galena (PbS) (Fm-3m), Sn_Pb center / r2SCAN+rVV10 with HSE06 band edges (remark: a charge may not be stable; spin-orbit coupling matters here, and is left out; this method missed its lab check) / ε(2+/0) − E_v 0.10 eV / E_c − ε(2+/0) 0.71 eV
alpha-Al2O3 (R-3c), Fe on Al's site, net spin 4 μB at charge -1 and 3 μB at charge -2 / HISS (remark: this method missed its lab check) / ε(-/2-) − E_v 8.20 eV / E_c − ε(-/2-) 1.24 eV
tetragonal perovskite BaTiO3, Cu_Ti center / G₀W₀@r2SCAN + r2SCAN relaxation energies (remark: the perfect host is probably unstable at 0 K; less sure for a partly filled d or f shell; the host's gap is unsure; a doubtful quasiparticle; not converged with the cell's size; not checked against measurements) / ε(2-/3-) − E_v 3.23 eV
B-Ta2O5, As_Ta center / r2SCAN with HSE06 band edges (remark: the host's gap is unsure; the carriers probably lie mostly on the host's atoms) / ε(0/2-) − E_v 3.03 eV / E_c − ε(0/2-) 1.71 eV
monoclinic HfO2, Pd_i center / r2SCAN with HSE06 band edges (remark: a lower state may be missing; less sure for a partly filled d or f shell; a charge may not be stable; the host's gap may be too narrow) / ε(2+/+) − E_v 2.95 eV / E_c − ε(2+/+) 2.73 eV / ε(+/0) − E_v 3.05 eV / E_c − ε(+/0) 2.63 eV
quartz (SiO2) (P3221), B_i center, in its lowest form at each charge / HSE06 hybrid DFT (remark: not checked against measurements) / ε(+/-) − E_v 4.74 eV / pressure derivative of the (+1/-1) level position above the valence-band maximum 17 meV/GPa / d(E_C − E_T)/dp, +1/-1 level 88 meV/GPa
ferroelectric LiTaO3, Mo_Ta center / r2SCAN with HSE06 band edges (remark: less sure for a partly filled d or f shell; the host's gap is unsure) / ε(-/2-) − E_v 4.13 eV / E_c − ε(-/2-) 1.30 eV
MgAl2O4 spinel (Fd-3m), Cr_Al center / DD-RSH-CAM (remark: less sure for a partly filled d or f shell; the host's gap may be too wide; this method missed its lab check) / ε(+/0) − E_v 2.02 eV / E_c − ε(+/0) 7.22 eV / ε(0/-) − E_v 7.21 eV / E_c − ε(0/-) 2.03 eV
Hf_Te in free-standing monolayer 2H-MoTe2 / r2SCAN+rVV10 (remark: such values missed their lab check) / ε(+/0) − E_v -0.02 eV / E_c − ε(+/0) 1.19 eV / defect level ε(+1/0) with respect to the vacuum level -5.10 eV
substitutional defect Ge_S in an unsupported 1T-HfS2 sheet one monolayer thick / HSE06 hybrid DFT (remark: a shallow level, mostly set by the cell's size; depends on the cell's size; a charge is only barely stable; such values missed their lab check) / ε(2+/+) − E_v 1.55 eV / E_c − ε(2+/+) 0.63 eV / defect level ε(+2/+1) with respect to the vacuum level -5.50 eV
hafnium zirconium oxide (HfZrO4) (P-1), As_i center, an ordered alloy / HSE06 hybrid DFT (remark: a lower state may be missing; an unsure finite-size correction; the host's gap may be too narrow; this method missed its lab check) / ε(5+/3+) − E_v 1.27 eV / E_c − ε(5+/3+) 4.17 eV
hafnon (HfSiO4), V_O-V_Si, in its lowest form at each charge / DD-r2SCAN (remark: not checked against measurements) / ε(2-/3-) − E_v 6.87 eV / pressure derivative of the (-2/-3) level position above the valence-band maximum 14 meV/GPa / d(E_C − E_T)/dp, -2/-3 level 10 meV/GPa
InAl7N8 (Cm), interstitial Cr, an ordered alloy / r2SCAN with HSE06 band edges (remark: a lower state may be missing; less sure for a partly filled d or f shell; the host's gap may be too narrow) / ε(+/0) − E_v 4.11 eV / E_c − ε(+/0) 0.42 eV
C (Fd-3m), interstitial Ti / HSE06 hybrid DFT (remark: a lower state may be missing; not converged with the cell's size; less sure for a partly filled d or f shell; a charge may not be stable; the host's gap may be too narrow; this method missed its lab check) / ε(0/-) − E_v 3.99 eV / E_c − ε(0/-) 1.31 eV / ε(-/2-) − E_v 4.21 eV / E_c − ε(-/2-) 1.09 eV
Ta3N5 (Cmcm), Cu on Ta's site, on the 8f site with 6 N neighbours at a mean 2.09 Å / G₀W₀@r2SCAN + r2SCAN relaxation energies (remark: less sure for a partly filled d or f shell; a charge may not be stable; not converged with the cell's size; not checked against measurements) / ε(3-/4-) − E_v 2.12 eV
nitrogen substituting for oxygen in amorphous indium gallium zinc oxide (In:Ga:Zn = 2:3:1), at an O site originally bonded to Ga at 1.91 Å, Zn at 1.95 Å, Zn at 1.98 Å, In at 2.20 Å / r2SCAN meta-GGA (remark: a learned potential made the glass; not checked against measurements, and a related check on crystals missed; one site in one model; includes a lasting rearrangement of the glass) / ε(+/-) − E_v 0.72 eV
single interstitial Ga atom in a-Si2N2O, mean over cells' lowest sites / r2SCAN+rVV10 on r2SCAN geometries (remark: not checked against measurements; a learned potential made the glass; the guest binds to a flaw of the glass in some cells; inside a band) / ε(3+/+) − E_v -0.06 eV
rutile (TiO2), Se_O center / r2SCAN with HSE06 band edges (remark: the host's gap is unsure) / ε(4+/0) − E_v 2.26 eV / E_c − ε(4+/0) 1.12 eV
β-Ga2O3 (C2/m), C_O center, on the O site with 3 Ga neighbours at a mean 1.87 Å, net spin 1 μB at charge +1 and 0 μB at charge 0 / HSE06 hybrid DFT (remark: one charge is never the lowest (negative U)) / ε(+/0) − E_v 1.90 eV / E_c − ε(+/0) 2.30 eV
Se substitutional at the In site of freestanding single-layer InSe / dielectric-dependent range-separated hybrid r2SCAN (remark: such values missed their lab check) / ε(+/0) − E_v 0.98 eV / E_c − ε(+/0) 2.20 eV / defect level ε(+1/0) with respect to the vacuum level -5.97 eV / ε(0/-) − E_v 1.58 eV / E_c − ε(0/-) 1.60 eV / defect level ε(0/-1) with respect to the vacuum level -5.37 eV
an extra Ga atom in amorphous SiBCN with 8% H, mean over cells' lowest sites / r2SCAN meta-GGA (remark: not checked against measurements; the glass is a bond-switching model; the guest binds to a flaw of the glass in some cells; a charge between them is left out, as it didn't stay on the guest) / ε(3+/+) − E_v 0.04 eV
substitutional defect Se_Sn in an unsupported 1T-SnSe2 sheet one monolayer thick / rev-vdW-DF2 (remark: one charge is never the lowest in HSE06 (negative U); such values missed their lab check) / ε(+/0) − E_v -0.76 eV / E_c − ε(+/0) 1.47 eV / defect level ε(+1/0) with respect to the vacuum level -6.93 eV
zinc-blende ZnSe (F-43m), Ta_i center / DD-RSH-CAM (remark: a lower state may be missing; spin-orbit coupling matters here, and is left out; less sure for a partly filled d or f shell; this method missed its lab check) / ε(3+/2+) − E_v 0.61 eV / E_c − ε(3+/2+) 2.48 eV / ε(2+/+) − E_v 2.46 eV / E_c − ε(2+/+) 0.63 eV
OH on S's site in free-standing monolayer 1T-ZrS2 / r2SCAN+rVV10 (remark: a shallow level, mostly set by the cell's size; depends on the cell's size; such values missed their lab check) / ε(+/0) − E_v 1.35 eV / E_c − ε(+/0) 0.19 eV / defect level ε(+1/0) with respect to the vacuum level -5.45 eV
an extra Al atom in amorphous SiO2 of low density, mean over cells' lowest sites / PBEsol on r2SCAN geometries (remark: not checked against measurements; the glass is a bond-switching model; charge or spin leaves the guest in some cells) / ε(2+/+) − E_v 0.82 eV
Ta_W in free-standing monolayer 2H-WS2 / HSE06 hybrid DFT (remark: such values missed their lab check) / ε(0/-) − E_v 0.63 eV / E_c − ε(0/-) 1.73 eV / defect level ε(0/-1) with respect to the vacuum level -5.48 eV
4H-SiC, C_i center, in its lowest form at each charge / HSE06 hybrid DFT (remark: not checked against measurements) / ε(2+/+) − E_v 0.95 eV / pressure derivative of the (+2/+1) level position above the valence-band maximum 4 meV/GPa / d(E_C − E_T)/dp, +2/+1 level -2 meV/GPa
Mo-site Ti paired with a neighbouring Se vacancy in free-standing ML 2H-MoSe2 / rev-vdW-DF2 (remark: such values missed their lab check) / ε(-/2-) − E_v 1.42 eV / E_c − ε(-/2-) 0.08 eV / defect level ε(-1/-2) with respect to the vacuum level -4.12 eV
ZnInGaO4 (R3m), vanadium (V, which isn't a vacancy) on In's site / G₀W₀@r2SCAN + r2SCAN relaxation energies (remark: less sure for a partly filled d or f shell; the host's gap may be too narrow; not converged with the cell's size; not checked against measurements) / ε(2+/+) − E_v 1.57 eV
substitutional point defect Be_B in an unsupported h-BN monolayer / r2SCAN+rVV10 + spin-orbit coupling (remark: such values missed their lab check) / ε(0/-) − E_v 1.07 eV / defect level ε(0/-1) with respect to the vacuum level -4.97 eV
B3 AlAs, Li_Al center / HSE06 hybrid DFT / ε(-/2-) − E_v 0.70 eV / E_c − ε(-/2-) 1.39 eV
c-BAs, V_B center, net spin 3 μB at charge 0 and 2 μB at charge -1 / HISS (remark: the spin is unsure; this method missed its lab check) / ε(0/-) − E_v 0.97 eV / E_c − ε(0/-) 1.18 eV